First-principles data

We ran our DFT code (LDA, rigid bands) on H|Ge1Si1|H at −0.48% strain with 6×10¹² electrons per cm² and found that its Stark shift ΔE$_{g}$ is 12 meV, its V$_{G}$ is 1.38 V and its CET is 1.72 nm.

When F|Ge2|CH3 at −2.5% strain with 22×10¹² holes per cm² is calculated with VASP (PBE, rigid bands), the Stark shift ΔE$_{g}$ is 15 meV and the CET is 1.80 nm.